Relaxed structures from a DFT study of self-trapped holes (a peroxide at charge +2) in amorphous Ga-Zn oxide (Ga:Zn = 1:5)

They can include metastable forms and reference structures, such as a clean host or a free molecule. Learned potentials proposed many of the starting structures, and made any amorphous part.

A periodic cell (Ga12O78Zn60, charge +2), relaxed in r2SCAN:
150
Lattice="12.244 0 0 0 12.244 0 0 0 12.244" pbc="T T T"
O 2.697 9.784 0.042
Zn 10.949 2.253 0.237
Ga 1.099 3.587 0.184
O 5.073 12.103 0.178
Ga 3.812 8.33 0.266
Zn 7.626 2.405 0.365
O 10.229 9.882 0.434
Zn 5.763 10.276 0.383
O 0.949 5.325 0.684
Ga 8.688 8.922 0.676
O 0.036 12.053 0.851
Zn 5.823 4.364 1.126
O 9.365 2.522 1.152
Zn 2.808 5.834 1.161
Zn 11.5 6.253 1.268
O 9.71 5.575 1.426
O 0.362 2.598 1.581
O 5.137 8.844 1.569
O 3.078 1.33 1.723
O 4.057 4.6 1.805
Zn 5.217 0.747 1.949
Ga 1.218 0.955 1.868
O 6.298 2.437 1.944
O 2.698 7.662 1.896
O 0.296 9.66 1.871
Zn 2.183 9.775 1.925
O 9.274 11.942 1.965
Zn 10.924 10.812 2.103
O 6.468 5.891 2.445
O 8.056 8.971 2.434
Ga 9.367 1.429 2.616
Zn 6.455 7.802 2.619
Zn 3.468 2.968 2.799
Zn 8.416 5.516 2.8
O 5.934 11.443 2.864
Zn 7.86 10.993 2.964
O 12.16 6.741 3.065
Zn 4.853 9.831 3.279
Zn 11.957 8.657 3.389
O 0.992 0.335 3.546
Zn 0.046 3.407 3.491
Zn 4.901 5.331 3.495
Zn 1.893 7.061 3.532
O 3.064 10.453 3.51
O 10.779 2.05 3.635
O 8.091 1.538 3.939
Ga 6.726 2.826 3.922
O 1.93 3.654 3.865
O 10.502 9.783 3.904
O 4.957 3.448 4.126
Zn 8.971 8.572 4.157
O 7.923 4.242 4.293
O 8.913 6.678 4.346
Zn 2.646 0.025 4.427
Zn 10.816 6.288 4.387
O 5.919 8.582 4.433
O 3.424 6.167 4.55
O 4.324 0.895 4.654
Zn 11.858 0.884 4.76
Zn 9.611 3.297 4.777
O 11.194 4.438 4.777
O 1.087 8.39 4.843
Zn 5.887 11.963 4.807
O 7.772 11.27 4.923
Ga 2.559 4.665 5.239
Zn 2.397 9.76 5.192
Zn 7.693 5.713 5.646
Zn 4.756 7.481 5.569
Zn 8.813 0.522 5.67
Zn 10.239 10.313 5.833
Ga 4.617 2.205 5.936
Zn 6.966 9.676 5.878
O 6.456 2.401 5.973
O 10.678 12.16 5.96
O 8.782 9.005 6.174
O 2.024 11.42 6.225
O 0.372 1.796 6.344
O 11.233 6.916 6.334
O 3.564 8.76 6.338
O 9.356 2.41 6.477
O 3.568 3.647 6.483
O 5.89 6.175 6.527
Ga 0.241 8.252 6.457
O 5.513 10.873 6.482
Zn 11.608 4.91 6.629
O 1.343 4.981 6.632
Zn 1.675 2.903 7.106
O 11.781 9.863 7.073
Zn 0.268 11.909 7.079
Zn 3.679 11.284 7.217
Ga 7.708 2.473 7.323
Zn 9.613 7.617 7.28
O 8.499 6.039 7.432
O 4.382 0.995 7.497
Zn 11.024 2.035 7.517
Zn 4.639 5.082 7.547
O 7.883 0.642 7.708
Zn 6.083 12.224 7.741
O 1.193 8.003 8.069
Ga 3.04 8.512 8.05
O 10.952 3.959 8.159
Zn 1.733 6.054 8.194
Zn 6.878 6.875 8.206
O 3.591 6.79 8.415
Zn 9.11 4.697 8.734
O 11.842 0.607 8.766
O 7.59 3.479 8.808
O 2.077 2.599 8.906
O 3.5 10.077 8.931
O 7.046 8.746 8.969
Zn 11.932 9.174 8.966
O 10.177 8.302 9.091
Zn 3.718 1.556 9.216
O 4.44 4.406 9.324
Zn 8.308 0.255 9.498
Zn 8.688 9.566 9.464
Zn 5.424 9.813 9.553
O 6.236 11.584 9.594
Zn 11.636 4.432 9.922
O 1.152 5.336 9.864
O 6.346 6.157 9.937
Zn 0.883 1.496 9.983
Zn 2.7 4.042 10.046
Zn 6.183 3.923 10.129
O 9.503 11.165 10.105
Zn 4.432 6.307 10.16
Zn 11.38 11.628 10.222
O 0.395 10.15 10.45
O 2.492 0.436 10.549
O 9.903 5.268 10.451
O 5.085 2.007 10.591
Zn 10.237 7.188 10.691
Zn 2.351 10.754 10.657
Zn 6.845 7.779 10.882
Ga 6.037 0.503 11.006
O 12.13 2.954 11.11
O 5.175 8.755 11.185
Zn 1.228 6.617 11.323
O 7.844 0.892 11.364
O 3.21 6.761 11.602
O 2.741 3.25 11.8
O 8.515 7.449 11.802
O 11.811 7.433 11.833
O 7.079 4.173 11.934
O 11.478 0.405 11.998
Zn 3.495 1.431 11.962
Zn 8.698 5.314 12.05
O 7.582 10.161 12.089
Zn 9.001 11.552 12.138
Zn 12.109 9.353 12.214

A periodic cell (Ga12O78Zn60, charge +2), relaxed in HSE06:
150
Lattice="12.244 0 0 0 12.244 0 0 0 12.244" pbc="T T T"
O 2.71 9.783 0.041
Zn 10.962 2.236 0.245
Ga 1.087 3.593 0.181
O 5.077 12.101 0.185
Ga 3.808 8.326 0.265
Zn 7.628 2.414 0.366
O 10.215 9.888 0.429
Zn 5.744 10.268 0.377
O 0.948 5.325 0.685
Ga 8.681 8.924 0.678
O 0.067 12.076 0.843
O 9.369 2.495 1.144
Zn 5.835 4.36 1.145
Zn 2.815 5.829 1.142
Zn 11.495 6.253 1.269
O 9.706 5.563 1.427
O 0.367 2.605 1.581
O 5.125 8.84 1.568
O 3.081 1.339 1.721
O 4.059 4.601 1.804
Zn 5.221 0.745 1.949
Ga 1.228 0.97 1.875
O 2.698 7.653 1.895
O 0.292 9.664 1.858
Zn 2.179 9.765 1.916
O 6.305 2.438 1.951
O 9.272 11.944 1.964
Zn 10.918 10.807 2.093
O 8.056 8.966 2.432
O 6.466 5.895 2.453
Ga 9.362 1.427 2.618
Zn 6.445 7.808 2.622
Zn 3.467 2.977 2.802
Zn 8.412 5.52 2.806
O 5.933 11.445 2.876
Zn 7.858 10.992 2.966
O 12.152 6.745 3.066
Zn 4.846 9.836 3.271
Zn 11.974 8.664 3.378
O 0.998 0.361 3.549
Zn 0.045 3.411 3.488
Zn 4.894 5.323 3.492
Zn 1.892 7.057 3.53
O 3.055 10.448 3.506
O 10.774 2.047 3.63
O 8.092 1.546 3.939
Ga 6.729 2.831 3.927
O 1.931 3.657 3.874
O 10.505 9.77 3.892
O 4.964 3.448 4.128
Zn 8.974 8.567 4.154
O 7.924 4.24 4.303
O 8.922 6.676 4.345
Zn 2.645 0.018 4.43
Zn 10.821 6.276 4.391
O 5.912 8.586 4.432
O 3.42 6.159 4.555
O 4.321 0.899 4.661
Zn 11.86 0.898 4.764
Zn 9.609 3.285 4.78
O 11.191 4.428 4.779
O 1.088 8.387 4.841
Zn 5.896 11.975 4.81
O 7.784 11.276 4.921
Ga 2.57 4.657 5.244
Zn 2.392 9.759 5.188
Zn 7.695 5.723 5.648
Zn 4.752 7.484 5.572
Zn 8.822 0.523 5.677
Zn 10.252 10.307 5.813
Ga 4.619 2.195 5.943
Zn 6.97 9.686 5.862
O 6.454 2.388 5.976
O 10.686 12.153 5.955
O 8.785 9.007 6.167
O 2.025 11.415 6.226
O 11.244 6.911 6.333
O 3.565 8.77 6.337
O 0.375 1.791 6.357
Ga 0.243 8.248 6.449
O 9.353 2.402 6.483
O 3.577 3.639 6.481
O 5.888 6.182 6.532
O 5.524 10.884 6.479
Zn 11.621 4.905 6.623
O 1.356 4.971 6.637
Zn 1.678 2.904 7.117
O 11.782 9.851 7.064
Zn 0.264 11.914 7.082
Zn 3.686 11.277 7.208
Ga 7.706 2.468 7.321
Zn 9.623 7.62 7.27
O 8.502 6.051 7.431
O 4.381 0.989 7.5
Zn 11.027 2.031 7.524
Zn 4.639 5.079 7.549
O 7.878 0.649 7.723
Zn 6.083 12.225 7.749
Ga 3.038 8.515 8.041
O 1.198 8.004 8.053
O 10.953 3.957 8.152
Zn 1.735 6.06 8.194
Zn 6.883 6.879 8.207
O 3.588 6.798 8.404
Zn 9.114 4.697 8.723
O 11.841 0.601 8.779
O 7.585 3.488 8.791
O 2.078 2.593 8.913
O 3.504 10.068 8.925
O 7.053 8.751 8.977
Zn 11.94 9.164 8.953
O 10.183 8.303 9.088
Zn 3.707 1.537 9.219
O 4.436 4.423 9.334
Zn 8.29 0.258 9.514
Zn 8.704 9.564 9.461
Zn 5.427 9.812 9.559
O 6.225 11.589 9.603
Zn 11.632 4.431 9.916
O 1.149 5.338 9.857
O 6.342 6.164 9.935
Zn 0.882 1.497 9.995
Zn 2.699 4.034 10.049
Zn 6.191 3.948 10.123
Zn 4.428 6.323 10.147
O 9.491 11.174 10.116
Zn 11.369 11.624 10.233
O 9.9 5.273 10.441
O 0.385 10.142 10.443
O 2.49 0.431 10.553
O 5.066 1.999 10.597
Zn 10.231 7.188 10.69
Zn 2.339 10.75 10.66
Zn 6.847 7.781 10.877
Ga 6.019 0.505 11.01
O 12.122 2.969 11.113
O 5.173 8.748 11.187
Zn 1.222 6.603 11.324
O 7.82 0.894 11.369
O 3.209 6.765 11.599
O 2.724 3.255 11.805
O 11.807 7.429 11.83
O 8.517 7.458 11.804
O 7.078 4.177 11.935
O 11.575 0.424 11.992
Zn 3.487 1.44 11.96
Zn 8.705 5.314 12.044
O 7.567 10.151 12.1
Zn 8.959 11.546 12.143
Zn 12.092 9.345 12.208

A periodic cell (Ga12O78Zn60), relaxed in HSE06:
150
Lattice="12.244 0 0 0 12.244 0 0 0 12.244" pbc="T T T"
Zn 10.919 1.902 0.206
Ga 1.032 3.414 0.215
O 7.596 10.331 0.202
O 4.982 12.164 0.181
O 10.273 9.651 0.283
Zn 7.727 2.377 0.388
Ga 3.723 8.283 0.396
Zn 5.703 10.307 0.384
O 0.942 5.173 0.671
Ga 8.688 8.919 0.683
O 1.585 12.22 0.713
Zn 2.805 5.684 1.107
Zn 5.943 4.337 1.188
O 9.421 2.396 1.25
Zn 11.533 6.225 1.293
Zn 11.024 11.171 1.365
O 9.72 5.598 1.483
O 5.095 8.897 1.627
O 0.354 2.517 1.683
Zn 2.11 10.569 1.657
O 4.168 4.62 1.784
O 0.239 9.977 1.812
O 2.793 7.448 1.875
Zn 5.25 0.822 2.012
O 6.426 2.471 2.014
Ga 1.512 1.107 2.1
O 3.364 1.475 2.052
O 9.525 11.857 2.362
O 6.524 5.952 2.483
O 8.126 8.913 2.469
Zn 6.434 7.862 2.637
Ga 9.39 1.385 2.767
Zn 3.585 3.123 2.929
Zn 8.454 5.578 2.883
Zn 7.907 10.96 2.898
O 6.004 11.473 2.873
O 12.133 6.924 3.014
Zn 12.022 8.922 3.282
Zn 4.83 9.911 3.287
O 3.053 10.602 3.426
Zn 0.045 3.437 3.502
Zn 4.912 5.434 3.475
Zn 1.882 7.159 3.483
O 1.108 0.53 3.747
O 10.758 2.11 3.773
O 1.937 3.78 3.865
O 8.024 1.459 4.044
Ga 6.774 2.863 3.964
Zn 9.015 8.55 4.112
O 5.06 3.583 4.185
O 8.002 4.238 4.317
Zn 10.87 6.431 4.412
Zn 2.792 0.124 4.531
O 8.886 6.701 4.494
O 5.929 8.629 4.46
O 3.441 6.217 4.577
O 10.709 9.128 4.632
O 4.51 0.946 4.719
Zn 11.852 0.908 4.837
O 11.236 4.548 4.769
O 1.147 8.467 4.794
Zn 6.048 11.96 4.806
Zn 9.683 3.375 4.883
O 7.911 11.095 4.922
Zn 2.43 9.834 5.106
Ga 2.575 4.728 5.265
Zn 4.76 7.502 5.575
Zn 8.821 0.503 5.698
Zn 7.647 5.66 5.698
Zn 6.988 9.644 5.941
Ga 4.697 2.236 6.016
O 10.665 12.139 5.979
O 6.49 2.612 6.081
Zn 10.137 10.314 6.079
O 2.081 11.438 6.237
Ga 0.136 8.376 6.316
O 3.6 8.842 6.294
O 0.381 1.794 6.433
O 11.285 6.897 6.374
O 9.399 2.432 6.541
O 3.574 3.65 6.471
O 5.566 10.909 6.474
Zn 11.646 4.915 6.648
O 5.867 6.177 6.551
O 1.373 4.963 6.669
O 8.697 9.165 6.829
Zn 1.705 2.924 7.133
Zn 0.295 11.901 7.115
O 11.832 9.932 7.168
Zn 3.722 11.228 7.221
Zn 9.662 7.477 7.288
Ga 7.759 2.502 7.382
O 4.385 1.006 7.49
O 8.47 5.98 7.481
Zn 11.047 2.034 7.595
Zn 4.584 5.081 7.564
O 7.842 0.65 7.654
Zn 6.044 -0.001 7.783
O 1.171 7.983 7.941
Ga 2.991 8.486 7.954
O 10.995 3.976 8.201
Zn 1.679 6.063 8.241
Zn 6.839 6.833 8.239
O 3.561 6.788 8.375
O 11.824 0.564 8.8
Zn 9.16 4.7 8.816
O 2.086 2.577 8.923
O 7.686 3.449 8.897
Zn 8.68 9.484 8.88
O 3.487 9.995 8.897
O 6.915 8.668 9.018
Zn 11.949 9.075 8.959
O 10.229 8.172 9.095
Zn 3.745 1.541 9.234
O 4.394 4.429 9.355
Zn 8.198 0.207 9.463
Zn 5.367 9.78 9.599
O 6.153 11.578 9.631
O 9.364 11.017 9.819
Zn 0.939 1.392 9.94
O 1.175 5.235 9.889
Zn 11.65 4.341 10.009
O 6.317 6.109 9.977
Zn 6.192 3.883 10.137
Zn 4.399 6.294 10.141
Zn 2.734 3.915 10.162
Zn 11.235 11.564 10.201
O 2.576 0.29 10.308
O 5.216 2.082 10.392
O 0.344 10.123 10.418
O 9.957 5.267 10.528
Zn 2.295 10.646 10.575
Zn 10.215 7.228 10.77
Zn 6.796 7.761 10.88
Ga 5.952 0.569 11.006
O 12.085 2.77 11.144
O 7.769 0.899 11.314
Zn 1.259 6.508 11.339
O 5.165 8.798 11.301
O 3.215 6.725 11.592
O 2.651 2.94 11.838
O 8.441 7.445 11.838
Zn 8.968 11.511 11.84
O 11.873 7.349 11.853
O 10.776 0.068 11.975
O 7.152 4.141 11.965
Zn 3.131 0.968 12.114
Zn 8.726 5.313 12.1
Zn 12.234 9.236 12.185
O 2.545 9.628 12.222

A periodic cell (Ga12O78Zn60, charge +1, net moment 1 μB), relaxed in r2SCAN:
150
Lattice="12.244 0 0 0 12.244 0 0 0 12.244" pbc="T T T"
O 2.642 9.745 0.017
Zn 11.018 1.657 0.051
O 5.014 12.085 0.245
Ga 0.997 3.559 0.258
Ga 3.781 8.31 0.302
O 10.268 9.97 0.273
Zn 7.689 2.401 0.395
Zn 5.755 10.275 0.363
Ga 8.735 9.02 0.578
O 0.897 5.337 0.676
O 0.02 0.284 0.785
O 9.509 2.375 1.03
Zn 5.833 4.346 1.157
Zn 2.768 5.792 1.156
Zn 11.477 6.266 1.289
O 9.683 5.596 1.483
O 5.112 8.886 1.605
Zn 11.171 11.156 1.66
O 3.131 1.349 1.798
O 0.518 2.756 1.816
O 4.073 4.626 1.828
O 0.291 9.778 1.819
Ga 1.231 1.041 1.941
O 2.672 7.655 1.884
Zn 2.199 9.826 1.916
Zn 5.223 0.747 1.984
O 6.332 2.451 1.971
O 9.379 11.928 2.023
O 8.079 9 2.346
O 6.477 5.921 2.477
Ga 9.466 1.46 2.601
Zn 6.463 7.835 2.574
Zn 3.464 3.003 2.839
Zn 8.401 5.527 2.859
O 6.03 11.488 2.948
O 12.114 6.873 3.05
Zn 7.954 11.012 3.013
Zn 4.925 9.895 3.312
Zn 11.944 8.831 3.363
Zn 4.909 5.347 3.516
Zn 1.866 7.1 3.529
O 3.106 10.453 3.501
O 1.045 0.322 3.6
Zn 0.1 3.446 3.616
O 10.795 2.047 3.714
O 8.127 1.512 3.883
Ga 6.75 2.797 3.917
O 2.003 3.726 3.948
Zn 9.002 8.504 3.975
O 5.002 3.473 4.164
O 10.459 9.626 4.203
O 7.939 4.22 4.321
Zn 2.716 0.038 4.418
Zn 10.822 6.341 4.386
O 8.869 6.702 4.442
O 6.001 8.609 4.453
O 3.449 6.229 4.559
O 4.377 0.902 4.663
Zn 11.944 0.899 4.812
Zn 9.637 3.295 4.819
O 11.163 4.495 4.772
O 1.103 8.45 4.819
Zn 5.993 12.018 4.882
O 7.904 11.241 4.99
Zn 2.445 9.777 5.195
Ga 2.628 4.727 5.306
Zn 8.924 0.561 5.585
Zn 4.796 7.495 5.562
Zn 7.636 5.651 5.677
Zn 7 9.665 5.907
Ga 4.65 2.2 5.962
O 6.506 2.268 5.957
Zn 10.155 10.319 5.998
O 10.771 12.164 6.013
O 0.3 2.171 6.184
O 2.071 11.432 6.236
O 11.272 6.876 6.303
O 3.611 8.776 6.342
Ga 0.246 8.238 6.419
O 9.334 2.341 6.489
O 3.619 3.656 6.525
O 5.858 6.141 6.535
O 5.581 10.916 6.509
Zn 11.668 4.799 6.627
O 1.384 5.04 6.659
O 8.713 9.143 6.722
Zn 1.715 2.908 7.124
O 11.796 9.817 7.101
Zn 0.3 11.715 7.084
Zn 9.668 7.465 7.232
Zn 3.734 11.301 7.253
Ga 7.696 2.435 7.377
O 8.467 5.988 7.435
O 4.412 1 7.509
Zn 11.063 1.976 7.483
Zn 4.622 5.075 7.615
Zn 6.15 12.191 7.863
O 7.862 0.724 8.025
O 1.184 7.962 8.039
Ga 3.016 8.484 8.026
O 10.931 3.918 8.181
Zn 6.834 6.789 8.229
Zn 1.716 6.035 8.267
O 3.586 6.784 8.448
O 12.004 0.58 8.634
Zn 8.593 9.486 8.747
O 7.505 3.576 8.758
Zn 9.109 4.674 8.763
O 2.106 2.593 8.91
O 3.412 10.043 8.922
O 10.189 8.147 9.04
O 6.895 8.653 8.958
Zn 11.892 9.063 8.977
Zn 3.739 1.533 9.23
O 9.581 10.984 9.172
O 4.408 4.416 9.393
Zn 5.31 9.726 9.588
O 5.859 11.535 9.642
Zn 8.692 0.434 9.7
O 1.097 5.274 9.896
Zn 0.927 1.444 9.962
Zn 11.603 4.3 9.981
O 6.344 6.117 9.995
Zn 11.286 11.523 9.979
Zn 2.678 4.006 10.117
Zn 6.16 3.895 10.181
Zn 4.431 6.302 10.207
O 0.371 10.16 10.386
O 9.898 5.218 10.493
O 2.519 0.425 10.564
Zn 2.333 10.75 10.631
O 5.015 2.04 10.655
Zn 10.196 7.164 10.683
Zn 6.882 7.779 10.854
O 10.162 0.426 11.025
Ga 5.912 0.476 11.006
O 12.151 2.799 11.15
Zn 1.191 6.581 11.326
O 5.182 8.708 11.254
O 7.645 0.913 11.386
O 3.176 6.747 11.615
O 11.782 7.431 11.827
O 8.523 7.478 11.817
O 2.669 3.266 11.879
Zn 3.446 1.456 12.019
O 7.1 4.162 11.978
Zn 8.715 5.295 12.091
Zn 12.129 9.326 12.143
O 7.592 10.287 12.112
Zn 8.897 11.721 12.241

A periodic cell (Ga12O78Zn60, charge +1, net moment 1 μB), relaxed in HSE06:
150
Lattice="12.244 0 0 0 12.244 0 0 0 12.244" pbc="T T T"
O 2.636 9.73 0
Zn 8.879 11.754 0.017
Zn 10.993 1.684 0.056
Ga 0.986 3.564 0.262
Ga 3.78 8.309 0.295
O 10.266 9.978 0.25
O 5.005 12.069 0.264
Zn 7.678 2.432 0.441
Zn 5.758 10.265 0.353
Ga 8.734 9.037 0.56
O 0.897 5.34 0.671
O 0.027 0.318 0.786
O 9.493 2.407 1.069
Zn 2.775 5.787 1.138
Zn 5.832 4.354 1.177
Zn 11.479 6.268 1.285
O 9.676 5.62 1.481
O 5.105 8.887 1.597
Zn 11.182 11.177 1.62
O 3.126 1.357 1.798
O 0.531 2.776 1.827
O 4.068 4.627 1.841
O 0.293 9.787 1.802
Ga 1.228 1.059 1.947
O 2.683 7.648 1.88
Zn 2.201 9.823 1.901
Zn 5.213 0.738 1.992
O 6.317 2.456 1.994
O 9.384 11.936 2.027
O 8.077 8.997 2.325
O 6.475 5.924 2.492
Ga 9.465 1.464 2.609
Zn 6.452 7.839 2.565
Zn 3.465 3.006 2.849
Zn 8.4 5.523 2.863
O 12.125 6.866 3.047
Zn 7.955 11.014 3.006
O 6.032 11.493 2.966
Zn 11.968 8.826 3.338
Zn 4.926 9.901 3.3
Zn 4.905 5.336 3.522
Zn 1.876 7.1 3.527
O 3.105 10.449 3.494
O 1.053 0.339 3.599
Zn 0.104 3.448 3.619
O 10.789 2.04 3.727
O 8.121 1.508 3.883
Ga 6.751 2.797 3.922
Zn 8.989 8.48 3.946
O 2.008 3.712 3.97
O 5.014 3.472 4.183
O 10.469 9.564 4.185
O 7.942 4.209 4.325
Zn 2.72 0.03 4.415
Zn 10.842 6.329 4.384
O 8.888 6.685 4.443
O 5.998 8.607 4.445
O 3.447 6.22 4.569
O 4.377 0.904 4.674
Zn 11.949 0.899 4.811
Zn 9.64 3.293 4.825
O 11.17 4.485 4.781
O 1.111 8.451 4.817
Zn 6.017 12.038 4.889
O 7.932 11.23 4.981
Zn 2.448 9.777 5.189
Ga 2.642 4.716 5.311
Zn 8.952 0.562 5.554
Zn 4.795 7.498 5.562
Zn 7.636 5.65 5.673
Zn 7.003 9.673 5.888
Zn 10.162 10.293 5.944
Ga 4.659 2.184 5.977
O 6.513 2.241 5.973
O 10.775 12.137 5.997
O 0.321 2.125 6.212
O 2.078 11.425 6.236
O 11.303 6.865 6.297
O 3.625 8.792 6.341
Ga 0.246 8.248 6.407
O 9.341 2.329 6.489
O 3.632 3.645 6.524
O 5.854 6.135 6.529
O 5.613 10.937 6.517
Zn 11.689 4.799 6.627
O 1.405 5.019 6.669
O 8.721 9.1 6.672
Zn 1.732 2.907 7.125
O 11.788 9.814 7.095
Zn 0.299 11.718 7.081
Zn 9.684 7.422 7.198
Zn 3.752 11.3 7.238
Ga 7.712 2.409 7.376
O 8.462 5.971 7.436
O 4.423 0.994 7.522
Zn 11.075 1.985 7.485
Zn 4.612 5.068 7.613
Zn 6.169 12.192 7.894
O 1.192 7.974 8.02
Ga 3.019 8.491 8.014
O 7.899 0.71 8.054
O 10.938 3.919 8.177
Zn 6.822 6.783 8.215
Zn 1.716 6.051 8.26
O 3.584 6.793 8.434
O 11.984 0.566 8.647
Zn 8.592 9.373 8.66
O 7.537 3.521 8.781
Zn 9.112 4.662 8.762
O 2.11 2.586 8.913
O 6.857 8.643 8.938
O 3.41 10.038 8.917
O 10.196 8.13 9.02
Zn 11.894 9.062 8.96
Zn 3.729 1.508 9.239
O 9.476 10.963 9.237
O 4.408 4.425 9.397
Zn 5.307 9.736 9.595
O 5.83 11.552 9.665
Zn 8.65 0.62 9.778
O 1.102 5.28 9.882
Zn 0.921 1.464 9.964
Zn 11.605 4.31 9.978
O 6.345 6.109 9.982
Zn 11.299 11.585 10.042
Zn 2.679 3.998 10.118
Zn 6.17 3.916 10.179
Zn 4.43 6.311 10.19
O 0.333 10.171 10.376
O 9.896 5.218 10.489
O 2.496 0.423 10.572
Zn 2.319 10.747 10.626
O 4.984 2.034 10.671
Zn 10.194 7.163 10.677
Zn 6.876 7.774 10.835
Ga 5.883 0.482 11.035
O 10.132 0.458 11.037
O 12.146 2.818 11.155
Zn 1.195 6.567 11.323
O 5.182 8.701 11.253
O 7.599 0.944 11.441
O 3.185 6.746 11.612
O 11.787 7.427 11.811
O 8.522 7.502 11.797
O 2.652 3.278 11.884
Zn 3.423 1.468 12.019
O 7.09 4.18 11.989
Zn 8.719 5.3 12.089
Zn 12.122 9.313 12.139
O 7.595 10.304 12.107

A periodic cell (Ga12O78Zn60, charge +1, net moment 1 μB), relaxed in HSE06:
150
Lattice="12.244 0 0 0 12.244 0 0 0 12.244" pbc="T T T"
O 4.979 0.013 0.211
Zn 10.909 1.895 0.183
Ga 1.038 3.419 0.242
O 10.182 9.693 0.265
Zn 7.716 2.328 0.41
Ga 3.728 8.273 0.38
Ga 8.63 8.879 0.639
O 0.916 5.171 0.722
O 1.569 12.233 0.705
Zn 5.836 10.573 0.772
O 9.426 2.418 1.239
Zn 5.931 4.333 1.197
Zn 2.783 5.704 1.159
Zn 11.516 6.214 1.322
Zn 11.015 11.195 1.355
O 9.715 5.579 1.502
O 5.136 8.927 1.532
Zn 2.095 10.564 1.624
O 0.352 2.519 1.703
O 4.157 4.619 1.803
O 0.215 9.968 1.76
O 2.88 7.477 1.938
O 6.431 2.486 2.036
Zn 5.215 0.898 2.076
Ga 1.483 1.095 2.113
O 3.33 1.481 2.095
O 9.506 11.882 2.329
O 8.069 8.957 2.412
O 6.513 5.943 2.487
Zn 6.406 7.846 2.595
Ga 9.403 1.411 2.76
O 6.011 11.429 2.765
Zn 3.547 3.143 2.946
Zn 8.44 5.555 2.884
O 12.138 6.948 3.016
Zn 7.959 10.987 2.987
Zn 12.008 8.948 3.272
Zn 4.786 9.845 3.284
O 3.051 10.6 3.405
Zn 0.048 3.445 3.513
Zn 4.902 5.426 3.49
Zn 1.88 7.184 3.495
O 1.09 0.484 3.75
O 10.766 2.111 3.785
O 1.934 3.774 3.92
O 8.039 1.462 4.037
Ga 6.781 2.862 3.988
Zn 9.006 8.519 4.012
O 5.048 3.566 4.208
O 8.006 4.237 4.329
Zn 10.876 6.438 4.403
O 5.916 8.627 4.423
Zn 2.794 0.134 4.518
O 8.888 6.703 4.476
O 10.631 9.222 4.533
O 3.439 6.219 4.593
O 4.532 0.94 4.687
O 11.233 4.558 4.77
O 1.117 8.495 4.792
Zn 6.015 11.934 4.797
Zn 11.859 0.912 4.854
Zn 9.69 3.376 4.894
O 7.854 11.136 4.944
Zn 2.407 9.858 5.093
Ga 2.586 4.737 5.303
Zn 4.742 7.514 5.555
Zn 8.832 0.513 5.704
Zn 7.657 5.662 5.688
Zn 6.988 9.634 5.936
Ga 4.707 2.257 5.992
O 10.671 12.143 6.003
O 6.505 2.612 6.076
Zn 10.155 10.304 6.068
O 2.084 11.451 6.232
O 3.567 8.838 6.277
O 0.412 1.813 6.439
O 11.29 6.92 6.352
Ga 0.183 8.363 6.354
O 9.406 2.422 6.548
O 3.618 3.69 6.525
O 5.879 6.213 6.539
O 5.548 10.874 6.466
Zn 11.658 4.929 6.638
O 1.381 4.976 6.7
O 8.685 9.174 6.835
Zn 0.31 11.903 7.119
Zn 1.714 2.944 7.175
O 11.837 9.923 7.164
Zn 3.717 11.214 7.221
Zn 9.67 7.487 7.269
O 4.389 1 7.449
Ga 7.762 2.483 7.381
O 8.487 5.976 7.472
Zn 11.063 2.036 7.587
Zn 4.591 5.139 7.586
O 7.825 0.636 7.664
Zn 6.036 12.207 7.779
Ga 2.989 8.497 7.95
O 1.174 7.98 7.972
O 11.022 3.979 8.191
Zn 6.865 6.876 8.163
Zn 1.673 6.064 8.279
O 3.564 6.796 8.375
O 11.88 0.597 8.802
Zn 9.19 4.681 8.788
O 7.733 3.417 8.906
Zn 8.692 9.492 8.869
O 3.484 9.996 8.901
O 2.182 2.674 8.966
Zn 11.929 9.089 8.97
O 10.225 8.159 9.091
O 6.944 8.615 9.067
Zn 3.75 1.503 9.199
Zn 8.21 0.234 9.471
O 4.534 4.594 9.467
O 6.098 11.537 9.63
Zn 5.348 9.748 9.691
O 9.388 11.035 9.77
Zn 0.984 1.456 9.943
O 1.19 5.226 9.918
O 6.289 6.015 9.866
Zn 11.672 4.319 10.004
Zn 6.273 3.786 10.169
Zn 2.818 3.989 10.244
Zn 4.371 6.597 10.193
Zn 11.258 11.611 10.188
O 2.584 0.309 10.304
O 5.237 2.073 10.322
O 0.332 10.129 10.429
O 9.962 5.219 10.526
Zn 2.286 10.66 10.573
Zn 10.199 7.171 10.737
Zn 6.841 7.793 10.904
Ga 5.933 0.551 10.985
O 5.01 8.373 11.077
O 12.111 2.765 11.154
O 7.75 0.847 11.331
Zn 1.185 6.497 11.373
O 3.1 6.676 11.654
O 8.43 7.359 11.832
Zn 8.96 11.398 11.781
O 2.67 2.961 11.872
O 11.806 7.348 11.872
O 10.748 0.064 11.957
O 7.153 4.108 11.977
Zn 3.115 0.979 12.128
Zn 8.768 5.224 12.118
Zn 12.13 9.242 12.159
O 2.639 9.678 12.21
O 7.484 10.156 12.161
